Calculated properties

amorphous In-Zn oxide (In:Zn = 5:1), O atom (bonded to 4 In; 3.78 Å from the defect) at interstitial H (charge -1; as a hydroxyl; nearest metals Zn at 2.4 Å, In at 2.6 Å, In at 2.6 Å, In at 2.7 Å and In at 2.9 Å) | DFT-r2SCAN (remark: such values missed their lab check; a learned potential made the glass; metals trap two of the electrons, and in HSE06 such forms are almost never as stable as charge +1; includes a lasting rearrangement of the glass) | ¹⁷O quadrupole coupling constant (C_Q): 2.26 MHz | quadrupole asymmetry parameter η: 0.37
amorphous In-Ga mixed oxide with a molar In-to-Ga ratio of 2:1, O atom (bonded to 1 In and 2 Ga; 3.69 Å from the defect) at an O vacancy holding one H (charge +1; as H on metal; the missing O was bonded to 2 In and 1 Ga; nearest metals Ga at 1.9 Å, In at 2.3 Å, In at 2.6 Å, In at 3.2 Å and In at 3.4 Å) | HSE06 on r²SCAN geometries (remark: such values missed their lab check; a learned potential made the glass) | ¹⁷O quadrupole coupling constant (C_Q): -3.84 MHz
amorphous In-Zn mixed oxide with a molar In-to-Zn ratio of 1:2, O atom (bonded to 4 In at 2.15 to 2.30 Å), defect-free, quenched sample 4 | r²SCAN with semicore states (remark: such values missed their lab check; a learned potential made the glass; the sign means little, as η is near 1) | ¹⁷O quadrupole coupling constant (C_Q): -1.93 MHz
amorphous multicomponent oxide with In, Ga and Zn cations in a mole ratio of 3:2:1, O atom (bonded to 4 In at 2.18 to 2.23 Å), defect-free, quenched sample 8 | LAK on r²SCAN geometries (remark: such values missed their lab check; a learned potential made the glass) | ¹⁷O quadrupole coupling constant (C_Q): -1.75 MHz
amorphous In-Ga-Zn oxide (In:Ga:Zn = 1:2:1), O atom (bonded to 3 In; 3.08 Å from the defect) at an O vacancy (charge 0; the missing O was bonded to 2 In, 1 Ga and 1 Zn; nearest metals Zn at 1.7 Å, In at 2.1 Å, In at 2.1 Å, Ga at 2.5 Å and In at 3.3 Å) | DFT-r2SCAN (remark: such values missed their lab check; a learned potential made the glass) | ¹⁷O quadrupole coupling constant (C_Q): 5.22 MHz | quadrupole asymmetry parameter η: 0.52
amorphous multicomponent oxide with In, Ga and Zn cations in a mole ratio of 1:4:1, O atom (bonded to 3 Ga; 1.60 Å from the defect) at interstitial H (charge +1; as a hydroxyl; nearest metals Ga at 2.3 Å, Ga at 2.4 Å, Ga at 2.7 Å, Ga at 3.0 Å and Ga at 3.0 Å) | LAK on r²SCAN geometries (remark: such values missed their lab check; a learned potential made the glass) | ¹⁷O quadrupole coupling constant (C_Q): 3.23 MHz
amorphous Ga-Zn mixed oxide with a molar Ga-to-Zn ratio of 2:1, O atom (bonded to 2 Ga and 1 Zn at 1.80 to 1.93 Å), defect-free, quenched sample 4 | LAK on r²SCAN geometries (remark: such values missed their lab check; a learned potential made the glass) | ¹⁷O quadrupole coupling constant (C_Q): 4.82 MHz
amorphous In-Ga oxide (In:Ga = 1:2), O atom (bonded to 2 In and 1 Ga at 1.90 to 2.10 Å), defect-free, quenched sample 5 | r²SCAN with semicore states (remark: such values missed their lab check; a learned potential made the glass) | ¹⁷O quadrupole coupling constant (C_Q): 2.18 MHz